First-principles data

Crystal & System & Method & Remark & Atoms-in-molecules (AIM) charge on Ir in the ground state [e] & Bader charge of Ir with the core hole (hole charge included) [e] \\
\hline
bare Ir(111) & surface Ir atom (bonded to 9 Ir, and to O of the adsorbate; 0.1 Å above the adsorbate-free surface's top heavy atom; one of 3 alike) beside the adsorbed product of the step OMe* → O* + CH3* (earlier: OMe is adsorbed alone), coverage 0.98 per nm² & r2SCAN on r2SCAN+rVV10 geometries & the product may have lower forms & 0.19 & 0.03 \\